{"compound": "orthorhombic Hf2ZrTiN2", "space_group": "Amm2", "system": "(010) facet, 11.2 Å thick film", "method": "DFT (LDA)", "calculated E_gap [eV]": 0.00}
{"compound": "tetragonal Sc4AlInSi4", "space_group": "P4/m", "method": "DFT-r2SCAN", "density of states within about 0.4 eV of the Fermi energy [states/eV per atom]": 0.366, "VRH shear modulus G [GPa]": 67.93, "aggregate Young's modulus Y (VRH) [GPa]": 166.4, "mixing enthalpy with respect to P4/mbm Sc2AlSi2 and P4/mbm Sc2InSi2 [meV atom⁻¹]": -2.654, "VRH Poisson's ratio": 0.225, "polycrystalline longitudinal sound velocity [km/s]": 6.917}
{"compound": "trigonal RuRh", "space_group": "P-3m1", "method": "DFT-PBEsol", "volume per atom [Å³/atom]": 13.4}
{"compound": "tetragonal In4AlPAs4", "space_group": "I-4m2", "system": "(100) facet, 6.3 Å thick film", "method": "HISS", "ionization potential [eV]": 5.64}